Computed values

Within r2SCAN meta-GGA, a thin (010)-oriented layer of Ta-Sn compound Ta5Sn (film thickness ~14 Å, {110}-oriented with respect to the parent cubic axes) is found to have a calculated E_gap of 0.00 eV.